Within OFR2, FePtNi4 (Cmmm) is found to have a magnetic moment per atom of 1.01 Bohr magnetons per atom.